Calculated properties

| Formula | Symmetry | Case | Functional | Remark | ²⁹Si isotropic hyperfine coupling constant [MHz] | b(²⁹Si) (A∥ = a + 2b) [MHz] |
|---|---|---|---|---|---|---|
| diamond cubic Si | Fd-3m | S on Si's site next to a vacancy of Si, charge -1, spin 1/2, about Cs symmetry, nucleus: Si with 3 Si at 2.36 to 2.43 Å, with the most spin, mean of 2 alike | PBEsol on HSE06 geometries | not a gapped ground state in this method; sensitive to the k-mesh; rough, as it's sensitive to the k-mesh; the isotropic part lacks core polarization | -201 | -7.24 |